Computed values

[r2SCAN+rVV10] Ba3PtSe2 in Immm, at 600 K: frequency at 50% cumulative lattice thermal conductivity for 100 nm grains = 45 1/cm, frequency at 90% cumulative lattice thermal conductivity for 100 nm grains = 96 1/cm
[r²SCAN] CaPdPt2O6 in No. 65, at 600 K: frequency at 50% cumulative lattice thermal conductivity for 100 nm grains = 108 1/cm, frequency at 90% cumulative lattice thermal conductivity for 100 nm grains = 252 1/cm
[r2SCAN+U] VF2 in P42/mnm, at 300 K: frequency at 50% cumulative lattice thermal conductivity for 100 nm grains = 118 1/cm, frequency at 90% cumulative lattice thermal conductivity for 100 nm grains = 228 1/cm
[r2SCAN+rVV10] SrCa2BiN in No. 123, at 600 K: frequency at 50% cumulative lattice thermal conductivity for 100 nm grains = 95 1/cm, frequency at 90% cumulative lattice thermal conductivity for 100 nm grains = 294 1/cm
[r2SCAN+U+rVV10] Cs3Mo2Br9 in P63/mmc, at 300 K: frequency at 50% cumulative lattice thermal conductivity for 100 nm grains = 26 1/cm, frequency at 90% cumulative lattice thermal conductivity for 100 nm grains = 66 1/cm
[r²SCAN] BaRhSbO6 in No. 149, at 600 K: frequency at 50% cumulative lattice thermal conductivity for 100 nm grains = 63 1/cm, frequency at 90% cumulative lattice thermal conductivity for 100 nm grains = 247 1/cm
[r²SCAN] beta-OsP4 in P-1, at 600 K: frequency at 50% cumulative lattice thermal conductivity for 100 nm grains = 94 1/cm, frequency at 90% cumulative lattice thermal conductivity for 100 nm grains = 219 1/cm
[r²SCAN] Cd2ZnO3 in No. 44, at 300 K: frequency at 50% cumulative lattice thermal conductivity for 100 nm grains = 63 1/cm, frequency at 90% cumulative lattice thermal conductivity for 100 nm grains = 151 1/cm